Computed values

crystal & case & functional & remark & E$_{TS}$ − E$_{IS}$, with the adsorbed state as initial state (IS) [eV] & E$_{TS}$ relative to the separated reactants [eV] \\
\hline
amorphous SiO$_{2}$ surface with an OH density of 4.1 nm⁻² & reaction O-H* + Ru(EtCp)(dmpd) → O-Ru(EtCp)* + Hdmpd (Ru(EtCp)(dmpd) = (2,4-dimethylpentadienyl)(ethylcyclopentadienyl)ruthenium), 1.45 nm² surface unit cell & r2SCAN+rVV10 & this method missed its lab check on barriers; an approximate top, which may be no true saddle; one patch of a glass that a learned potential made; the slab has a lower form & 0.69 & -0.56 \\